α-cristobalite SiO2(101) with 4.9 single silanols per nm², C atom (in C12H15HfS; bonded to 3 C and Hf; one of 2 alike) of the adsorbed product of the step O-Hf(MeCp)2(OMe)* + H2S → O-Hf(MeCp)2(SH)* + MeOH (earlier: Hf(MeCp)2Me(OMe) binds at O-H and loses Me as CH4), coverage 0.61 per nm² / r2SCAN ΔSCF on r2SCAN+rVV10 geometries (remark: its lab check passed, but had no case like this; the product may have lower forms) / core-level C 1s binding energy (from the vacuum level of the adsorbate-free surface, calibrated to one measured line): 290.29 eV
NiAl(110) (clean surface), C atom (in CH3Zn; bonded to 3 H and Zn) of reacted ZnMe2 (split into CH3Zn (on Al and Ni) and CH3 (on Al and Ni)), coverage 1.08 per nm² / PBEsol ΔSCF on r2SCAN+rVV10 geometries (remark: its lab check passed, but had no case like this; other products may be lower; the hole is probably overscreened in this small cell) / core-level C 1s binding energy (from the Fermi level, calibrated to one measured line): 283.34 eV
amorphous Al₂O₃ bearing 7.2 OH groups per square nanometer, C atom (in C3H7Cl2Si; bonded to 2 H and 2 C) of reacted Si(nPr)Cl3 (split into C3H7Cl2Si (on O) and Cl (with no bond to the surface)), coverage 0.90 per nm² / r2SCAN ΔSCF on r2SCAN+rVV10 geometries (remark: its lab check passed, but had no case like this; one small patch, and a learned potential made the glass; the surface is metastable, as it has a lower form; other products may be lower) / core-level C 1s binding energy (from the vacuum level of the adsorbate-free surface, calibrated to one measured line): 290.06 eV
dimerized Si(100) (2×1) fully covered by NH₂/H pairs, one per dimer, with the NH₂ groups in line along one side of the row, C atom (bonded to 3 H and Al; one of 2 alike) of intact adsorbed AlMe2Cl, coverage 0.85 per nm² / PBEsol ΔSCF on r2SCAN+rVV10 geometries (remark: its lab check passed, but had no case like this) / core-level C 1s binding energy (from the vacuum level of the adsorbate-free surface, calibrated to one measured line): 287.67 eV